Calculated properties

compound  space group  case  observed  method  remark  result
monoclinic hafnium oxide  P21/c  P on the O site, O site surrounded by 4 Hf atoms averaging 2.20 Å away, m_tot(q = +3) = 0 μB, m_tot(q = +2) = 1 μB, q = +2 not in its ground-state configuration  -  HSE06  it has rearranged away from the named sites; one charge is never the lowest (negative U)  ε(3+/2+) − Ev 4.48 eV; Ec − ε(3+/2+) 1.23 eV
4H-silicon carbide  -  Cr on the Si site, at the k site of Si, total magnetic moment 3 μ_B for q = -1 and 4 μ_B for q = -2  SiC (4H, P63mc): defect level below the conduction band 0.18 eV (for Cr, double acceptor, (-/2-) charge transition, quasicubic site, 51Cr implanted, DLTS), defect level below the conduction band 0.15 eV (for Cr, double acceptor, (-/2-) charge transition, hexagonal site, 51Cr implanted, DLTS)  HSE06  -  ε(1−/2−) − Ev 3.01 eV; Ec − ε(1−/2−) 0.13 eV